Calculated properties

Formula, Case, Method, Remark, Result
"HfO₂:Ba (Pca2₁, 3.12% cation-site substitution, 1.56% of O sites vacant for charge balance)", "stress-free, one quasi-random Hf31BaO63 cell, uniform polarization reversal through the tetragonal structure", DFT (PBEsol), not checked against measurements, ferroelectric switching barrier 77.4 meV per formula unit; end-point energy difference of the switching path (final minus initial) at fixed dopant arrangement 46.2 meV per formula unit; spontaneous polarization Ps (half the switched charge along c) 49.0 μC/cm²
gaseous Ta(NMe2), -, r2SCAN-D4//PBE0-D3(BJ), -, energy of the quintet relative to the triplet 15.9 kJ/mol; open-shell broken-symmetry singlet energy relative to the triplet 24.0 kJ/mol
gas-phase reaction Pb(OtBu)4 → Pb(OH)(OtBu)3 + Me2C=CH2, -, r2SCAN-D4//ωB97M-V, not checked against measurements, enthalpy of activation at 298 K (one step) 209.4 kJ/mol
amorphous 2:2:1 indium-gallium-zinc oxide, "O atom (bonded to 1 In, 2 Ga and 1 Zn; 3.78 Å from the defect) at interstitial H (charge +1; as a hydroxyl; nearest metals In at 2.4 Å, In at 2.6 Å, Ga at 2.7 Å, In at 3.1 Å and In at 3.3 Å)", HSE06 on r2SCAN geometries, such values missed their lab check; a learned potential made the glass; includes a lasting rearrangement of the glass, NQCC C_Q for ¹⁷O -2.46 MHz
the reaction CNC(CH2)NC* → CH2CNC* + CN* on Co/Si-terminated CoSi(100), -, harmonic transition-state theory on r2SCAN+rVV10//rev-vdW-DF2, the same calculation in rev-vdW-DF2 missed its lab check on barriers; the slab's lower magnetic state isn't used, "log10 kf(200 °C) in s⁻¹ 1.3; log10 kf(300 °C) in s⁻¹ 3.2; log10 kf(400 °C) in s⁻¹ 4.5; log₁₀(k_−1/s⁻¹), reverse step, per site with θ = 1 for each reacting adsorbate, T = 300 °C 0.9"
amorphous WO3 with 4.1 OH per nm² (a model of tungsten's native oxide), "reaction [C4H10O3P]* + Ru(tmm)(CO)3 → [C4H10O3P]Ru(tmm)(CO)2* + CO (Ru(tmm)(CO)3 = tricarbonyl(trimethylenemethane)ruthenium) at a full inhibitor layer of butylphosphonic acid (bound by BuPO3H2 + OH* → PC4H10O3* + H2O; 1.4 per nm²), 1.46 nm² cell", rev-vdW-DF2//r2SCAN+rVV10, "not checked against measurements; a structure isn't fully relaxed; its electronic state is in doubt; may be too low, as electrons probably enter the slab's coarsely sampled conduction band; one patch of a glass that a learned potential made", ΔE_rxn (separated reactants → separated products) 1.28 eV
gas-phase reaction InMe2(NMe2) → InMe(NMe2) + Me, -, ωB97M(2)//PBE0-D3(BJ), not checked against measurements, BDE at 298 K 272.8 kJ/mol
Al(CH3CH(CH2)CH3)2Cp adsorbed on Al-terminated RuAl(100), -, RPBE//rev-vdW-DF2, the same calculation in rev-vdW-DF2 missed its lab check, "E_form vs. Al(CH₃CH(CH₂)CH₃)2Cp(g) 0.12 eV; E_form (ref. Al(s), CH₄(g), H₂(g)) 12.97 eV"
aqueous cleavage of the Si-O bond of Si(OSi(OH)3)2F-OSi(OH)3 (a cluster model of SiO2) by H3PO4, "3 further explicit waters, etchant at 1 mol/L, associative path", PBE0-D3(BJ)/SMD//B3LYP-D4, this method missed its lab check, "Gibbs free energy of association of the separated reactants into the reactant complex at 25 °C -13.6 kJ/mol; G(TS1) − G(separated reactants) for Si–O formation at 25 °C 42.3 kJ/mol; ΔG(separated reactants → intermediate adduct) at 25 °C 38.3 kJ/mol; ΔG‡ of the second TS (Si–O scission with H transfer, 25 °C) measured from the separated reactants 63.4 kJ/mol; G_rel of the product complex (25 °C, reference: infinitely separated reactants) 12.9 kJ/mol"
reaction Ru(Me-amd)* → Ru* + Me-amd* on Ru(10-11), "Me-amd: N,N'-dimethylacetamidinate", optB88-vdW//rev-vdW-DF2, this method puts whole depositions too far uphill, reaction energy with each species adsorbed separately -0.35 eV
H_i in a-Ga₂O₃, "mean over 26 sites with 2 Ga around the hydroxyl's O, Fermi level at the conduction band minimum, against ½H2", hybrid DFT (HSE06), a learned potential made the glass; not checked against measurements, E_f (q = +1) 0.18 eV
gaseous MeNH2, name: methylamine, CCSD(T)//ωB97X-D3(BJ), -, first vertical ionization energy 9.74 eV; IP_ad 9.01 eV